At the r²SCAN+rVV10 level, hexagonal Ti₂AlC(0001) deposited on rhombohedral bismuth selenide (0001) shows a shortest distance across of 2.50 Å and an interface dipole of -0.28 eV.
At the r²SCAN+rVV10 level, orthorhombic zirconium digermanide (010) deposited on H-phase Ti₂AlN(0001) shows a shortest distance across of 2.62 Å.